{"compound": "Cu2TaF8", "space_group": "P-3m1, no. 164", "method": "r²SCAN+U", "ΔH_f [eV atom⁻¹]": -2.5}
{"compound": "Ti2Pd6Au", "space_group": "C2/m, no. 12", "method": "r2SCAN", "⟨V_Bader⟩(Ti) [Å3]": 9.7, "⟨V_Bader⟩(Pd) [Å3]": 16.4, "⟨V_Bader⟩(Au) [Å3]": 18.8}